Calculated properties

- SiO₂ layer on Si₀.₅Ge₀.₅(001) strained to match silicon in-plane, Si dangling bond (backed by two Si and one Ge, a model of the Pb1 centre) near the interface, 1.0 Å into the Si0.5Ge0.5 from interface 1, total charge 0, reaction: Si-H → H in one of that atom's back bonds: r2SCAN (remark: one path at one site in one model; the end is hardly a minimum; the same calculation in HSE06 missed its lab check) Ea,rev 0.02 eV, reaction energy (negative = exothermic) 1.86 eV
- (101) surface of α-cristobalite SiO₂ with 4.9 Q³ silanols/nm², band of the twist of CH2 bonded to C and Ru (mixed with the rock of CH2 bonded to C and Ru; 2 modes per cell) at the reacting site after the step O-H* + Ru(EtCp)(dmpd) → O-Ru(dmpd)* + EtCpH (dmpd = 2,4-dimethylpentadienyl), in-plane cell area of 1.6 nm²: r2SCAN+rVV10 (remark: such values missed their lab check in r2SCAN+rVV10; the product may have lower forms) harmonic band position averaged over modes with intensities as weights 851 1/cm, harmonic freq. (deuterated, H → D) 626 1/cm
- V_Ga near the interface of SiO₂ on polar GaN surfaces, GaN (0001) Ga-face against SiO₂, interface 1, 0.6 Å into GaN, site bonded to 3 N + 1 O: HISS (remark: one site in one model; a metastable level in HSE06; a nearby site is lower; a lower state of another sort isn't counted; includes a wider rearrangement of the stack; the carrier is trapped on other atoms nearby; the same calculation in HSE06 missed its lab check) thermodynamic charge transition level ε(0/-1) referenced to the GaN valence band maximum 3.12 eV
- reaction Ir(cod)(Cp)* → Ir(cod)* + (Cp)* on Ir(211), cod: 1,5-cyclooctadiene: r2SCAN+rVV10//rev-vdW-DF2 (remark: the same calculation in rev-vdW-DF2 missed its lab check; an adsorbate's ring lies on the surface, and has nearly left its metal; the path may rise further; only an estimate, as no saddle converged) ETS − EIS, with the adsorbed reactant as initial state 1.43 eV
- aqueous [Hg(C3H4N2)2(H2O)2]²⁺, distorted seesaw, singlet, ligand bound by 2 ring N, protonated at ring N ×2; ligand, in any protonation state: pyrazole: B3LYP-D4/C-PCM with no outer waters O–H distance for the bond involving the most positive hydrogen atom 0.970 Å, ZPE correction 508.4 kJ/mol, co-ordination number of the mercury centre 4
- beta-Ga2O3 in C2/m, Zn on Ga's site next to Zn on Ga's site, charge -1, spin 1/2, on the Ga site with 4 O at a mean 1.84 Å and the Ga site with 4 O at a mean 1.84 Å, about Cs symmetry, nucleus: Ga with 6 O at 1.93 to 2.08 Å, 1.97 Å from the atom with the most spin: PBEsol on HSE06 geometries ⁶⁹Ga quadrupolar coupling constant CQ 12.3 MHz, ∫(ρ↑ − ρ↓) dV over the atom's Voronoi cell -0.004 electrons
- zinc-blende InP in F-43m, Cr on In's site, net spin 3 μB at charge 0 and 4 μB at charge -1: r2SCAN (remark: such energies were too low in their lab check) vertical electron photoionization energy of the defect in charge state -1 0.34 eV, photon energy of vertical emission on hole capture at charge -1, if radiative 0.69 eV, E_abs for hole photoemission to the valence band from q = 0 (vertical) 1.01 eV
- amorphous indium gallium zinc oxide with an atomic ratio of In:Ga:Zn = 1:4:1, O atom (bonded to 2 In and 1 Ga; 3.06 Å from the defect) at interstitial H (charge -1; as H on metal; nearest metals Zn at 1.7 Å, In at 1.8 Å, Ga at 2.8 Å, Ga at 2.9 Å and Ga at 3.4 Å): r2SCAN (remark: not checked against measurements; a learned potential made the glass; usually not the lowest form at this charge; without the cell's charged background, about 0.2 eV higher per unit of positive charge; with the core hole its sign may differ) O 1s BE shift (initial state only) vs. mean O BE of the defect-free film 0.03 eV, initial-state O 1s core-level shift (CLS) from the same atom's binding energy in the pristine structure -0.09 eV
- melt-quenched amorphous InGaZnO₄ (quench rate 270 K/ps), Ga atom (neighbours O at 1.91, 1.93, 2.05, 2.10 and 2.12 Å; H at 1.76 Å; nearest metal Ga at 2.99 Å; 1.76 Å from the defect) at an O vacancy with one H 3.6 Å away (charge -1; as H on metal; the missing O was bonded to 2 In and 1 Ga; the metals nearest to the vacant site are Zn at 1.5 Å, In at 1.9 Å, Zn at 2.1 Å, Zn at 2.6 Å and Ga at 3.0 Å): HSE06 ΔSCF on r2SCAN geometries (remark: not checked against measurements; a learned potential made the glass; metals trap two of the electrons, and in HSE06 such forms are almost never as stable as charge +1; includes a lasting rearrangement of the glass; without the cell's charged background, about 0.2 eV higher per unit of positive charge) XPS chemical shift ΔEb of the Ga 2p level relative to its mean in the defect-free film 0.01 eV
- restructured amorphous Si₃N₄ surface with F and NH, at a HF coverage of 6.9 nm⁻², surface area of 1.16 nm² per cell: r2SCAN+rVV10 (remark: a rebuilt layer, which a real surface needn't reach; one patch of a glass that a learned potential made) avg. Bader partial charge, added H on 1 N 0.43 e, average H-N distance for added H with 1 bonded N neighbors 1.023 Å
- elementary step *Al(Me-amd)(C₂H₅) → *Al(Me-amd) + *C₂H₅ over Al/Ru-terminated RuAl(110), Me-amd: N,N'-dimethylacetamidinate: harmonic transition-state theory on RPBE//rev-vdW-DF2 log10 of the forward rate constant in s⁻¹ at 200 °C 13.0, log10 of the forward rate constant in s⁻¹ at 300 °C 13.1, log10 of the forward rate constant in s⁻¹ at 400 °C 13.1, log₁₀(k_−1/s⁻¹), reverse step, per site with θ = 1 for each reacting adsorbate, T = 300 °C 8.4
- monoclinic zirconium dioxide in P2₁/c, Ba-for-Zr substitution (Ba_Zr), charge -1, spin 1/2, about C1 symmetry, nucleus: O with 2 Zr at 2.01 to 2.08 Å, 1 O at 2.05 Å and 1 Ba at 2.46 Å, 2.05 Å from the atom with the most spin: PBEsol on HSE06 geometries (remark: this charge is never the stable one) ¹⁷O isotropic hyperfine coupling constant -45.5 MHz, ¹⁷O anisotropic hfi parameter (A∥ − a)/2 -65.9 MHz, oxygen-17 quadrupole coupling constant (QCC) -5.85 MHz, ∫(ρ↑ − ρ↓) dV over the atom's Voronoi cell 0.408 electrons